First-principles data

When Ti_Ta^0 in titanium tantalum tungsten carbide Ti3TaWC5 (R3m) (vs. pure elements, 40 atoms/cell) is calculated with PET-OMat-S (machine-learned potential), the defect formation energy is -0.52 eV.
We ran MS-PBEl on the strontium bismuth oxide Sr4Bi2O (I4/mmm) and found that its m_e* is 0.21 m0.
We ran r2SCAN+SOC on P_N (next to 3 Hf and 3 Nb) in hafnium niobium nitride HfNbN2 (P-6m2) (substitution level 1/24) (remark: doubtful: it includes the strain energy of another functional's geometry) and found that its ΔE_sub is 3.59 eV.
We ran mBEEF on the L10 TaIr(1 1 0) surface (4.0-Å-thick slab) (remark: doubtful: it includes the strain energy of another functional's geometry) and found that its E_surf is 3.02 J/m^2.
When Na substituting for Zr (14-fold site) in Zr5Ga4 (P63/mcm) (1 in 20) is calculated with GGA-PBEsol, the ΔE_sub is 2.11 eV.
When Ga_Zn in cesium gold zinc telluride CsAuZnTe2 (C2/m) (substitution level 1/6) is calculated with GGA-PBEsol, the ΔE_sub is 0.72 eV.
We ran r2SCAN+D3(BJ) on Zr3Se4Te2 (C2/m) and found that its formation energy is -1.40 eV per atom.
We ran r2SCAN+D3(BJ) on a sheet of PtSSe (C2/m) (3-layer slab) and found that its cleaving energy is 0.45 J/m^2.
When the hafnium tantalum silicide Hf2Ta3Si4 (P21/c) is calculated with r²SCAN, the a-axis lattice constant is 6.822 Å, the lattice constant b is 6.817 Å, the unit-cell edge length c is 6.663 Å, the ρ is 11.50 g/cm^3, the average nearest-neighbor distance ⟨d_NN⟩ is 2.553 Å and the conventional unit-cell parameter β is 109.4 deg.
When intermetallic Fe2Pd2Ni3Pt3 (P1) is calculated with GGA-PBEsol, the net spin moment is 0.96 μ_B/atom.
We ran SCAN+rVV10 on Te_Sn^0 in SnSTe (I41md) (24 atoms/cell) and found that its average DOS within approximately ±0.4 eV of the Fermi level is 0.281 states/eV per atom.
We ran r²SCAN on the (100) surface of SrRh2Ga2 (I4/mmm) (4.3 Å film) and found that its average nearest-neighbor distance ⟨d_NN⟩ is 2.573 Å, its vertical distance between the film's topmost and bottommost nuclei is 2.437 Å and its minimum interatomic distance is 2.436 Å.
We ran r²SCAN on Ru_Hf (15-fold site) in hafnium aluminum nitride Hf3AlN (Cmcm) (substitution level 1/18) and found that its a-axis lattice constant is 3.291 Å, its lattice constant b is 11.27 Å, its unit-cell edge length c is 8.802 Å, its average distance from the impurity site to the 2 nearest atoms is 2.345 Å and its lattice volume change on a per-atom basis is -1.741 %.
When Ba_Lu in Lu2Si2O7 (C2/m) (substitution level 1/6) is calculated with BLYP, the M_tot per cell is 0.961 μB and the largest atomic spin magnetic moment is 0.169 μB.
When a neutral Se vacancy (site 2 of 2) in YScSe2 (R3m) (28-atom cell, from the pure elements) is calculated with PET-MAD-S 1.6 (machine-learned potential), the defect formation energy is 4.97 eV.
When the zirconium titanium germanide Zr4Ti2Ge3 (Amm2) is calculated with SevenNet-l3i5 (machine-learned potential), the shear modulus (VRH average) is 33.76 GPa, the E_VRH is 92.22 GPa, the max. Γ phonon freq. (computed cell) is 259.9 cm-1, the mixing energy relative to Zr2Ge and Ti2Ge in the P-62m structure is 94.66 meV per atom, the ν_H is 0.366 and the polycrystalline P-wave velocity is 4.967 km s⁻¹.